Compound, Space group, Functional, Remark, Heat of formation [eV/atom]
Ni2InTe, Pbcm, HSE06, doubtful: it includes the strain energy of another functional's geometry, -0.3
orthorhombic LaIrZn, #62, optB88-vdW, doubtful: it includes the strain energy of another functional's geometry, -0.6